Calculated properties

DFT-PBEsol run on Ru5Mo2W3 (P4/mmm, tetragonal) finished: elastic tensor component C33 = 452.9 GPa, elastic tensor component C44 = 167.0 GPa, polycrystalline Poisson's ratio ν (Hill average) = 0.314, polycrystalline longitudinal sound velocity = 5.898 km s⁻¹, shear sound speed (polycrystalline) = 3.069 km s⁻¹, θD^el = 419.7 K
SOGGA11 run on BiNi2Mn (P4/mmm, tetragonal) finished: magnetic moment per atom = 0.0 μ_B/atom
RPA@r²SCAN run on magnesium sulphide (F-43m, cubic) finished: heat of formation = -1.8 eV/atom [experimental value: MgS (Fm-3m): formation enthalpy = -84.39 kcal/mol (298 K)]
DFT-HSE06 run on 15R-SiC (R3m), -0.8% uniaxial strain along [1-100] finished: computed band gap = 2.8 eV [experimental value: unstrained SiC (15R, R3m): band gap = 2.9 eV (300 K)]
MACE-MPA-0 (machine-learned potential) run on CuIr2 (P2/m, monoclinic) finished: wavenumber of the lowest-lying optical phonon at the Brillouin zone centre (negative if imaginary) = 69.55 cm-1
SG4 run on GaZn8Ti10Ge (I4/mmm, tetragonal) finished: N(E) within ~0.4 eV of EF = 0.951 states/eV per atom
PET-MAD-S 1.6+D3(BJ) (machine-learned potential) run on ZnMg5S4Te2 (P3m1, trigonal) finished: V/N = 25 Å3/atom
DFT (LDA) run on RuRhPtAl (F-43m), on the lattice of RuCoPtAl finished: N(E) within ~0.2 eV of EF = 1.327 states/eV per atom, Fermi velocity averaged over the Fermi surface = 2.315 10⁵ m/s
MACE-MPA-0 (machine-learned potential) run on Al4AgPt2Co (Pmmm, orthorhombic) (remark: without LO-TO splitting) finished: top zone-centre optical mode = 359 cm-1
DFT-HSE06 run on SrLaAgSe3 (C2/m), -0.75% biaxial strain in the (010) plane finished: first-shell Ag bond distance (max.) = 2.775 Å, ε⊥ (normal to the (010) plane) = 0.503 %
DFT-r2SCAN run on chalcopyrite silver aluminum disulfide, -1% (100) biaxial strain finished: strain energy = 0.939 meV per atom, mean in-plane stress σ∥ (positive = tensile) = -0.689 GPa
DFT-r2SCAN run on Pb6SSe4Te (P3m1, trigonal) finished: V/N = 30 Å3/atom
MACE-MPA-0 (machine-learned potential) run on Zr4Ir3RhPt4Zn4 (P-43m) finished: heat of formation = -0.7 eV/atom
DFT-r2SCAN run on PtGe4 (P3121) finished: calculated density = 8.964 g/cm³, mean NN distance = 2.567 Å, lattice parameter a = 6.309 Å, lattice parameter c = 7.828 Å, average nearest-neighbor distance at the 8-coordinate Pt site = 2.617 Å
LAK run on AuCd-type PtNb finished: N(E) within ~0.2 eV of EF = 0.808 states/eV per atom, Fermi velocity averaged over the Fermi surface = 4.293 10⁵ m/s
BEEF-vdW run on HgCu2SiO4 (Pmn2_1, orthorhombic), under uniaxial strain of -2.25% in the [010] direction, other dimensions fixed finished: strain energy = 2.154 meV per atom, uniaxial stress σ (positive in tension) = -2.101 GPa
DFT-HSE06 run on Pb4HgS5 (R-3m) finished: computed Eg (direct) = 1.025 eV
PET-OMat-S (machine-learned potential) run on LaMg2Nd (Fm-3m, cubic) (remark: not the ground state) finished: V/N = 30 Å3/atom
MACE-MPA-0 (machine-learned potential) run on Cd3Mg2SSe4 (R3m) finished: wavenumber of the lowest-lying optical phonon at the Brillouin zone centre (negative if imaginary) = 25.40 cm-1
DFT-PBEsol run on Ta2HgO6 (P4_2/mnm, tetragonal) finished: electron effective mass = 1.02 m_0
DFT-HSE06 run on Fe13Ge3 (Pm-3m, cubic), under uniaxial strain of -1.5% in the [110] direction finished: N(E) within ~0.4 eV of EF = 0.339 states/eV per atom, spin polarisation near the Fermi level = -31.16 %, max. atomic spin moment ms = 3.087 μB
revTPSS run on CClP (I4mm) finished: computed Eg (direct) = 3.787 eV
PET-OMat-S (machine-learned potential) run on Pt9FeW2 (P4/mmm, tetragonal) (remark: without LO-TO splitting) finished: top zone-centre optical mode = 179 cm-1
PET-MAD-S 1.6 (machine-learned potential) run on TiSiC2 (Pmc2_1, orthorhombic) finished: heat of formation = -0.3 eV/atom